First-principles data

compound, case, functional, remark, reaction energy of formation from gaseous NH3 and gaseous H2 [eV]
NH2 adsorbed at Ru(10-15) with 1.2 nm⁻² of pre-adsorbed chd, "1.69 nm² cell, chd: 1,3-cyclohexadiene", r2SCAN+rVV10//rev-vdW-DF2, the same calculation in rev-vdW-DF2 missed its lab check on clean surfaces, -1.20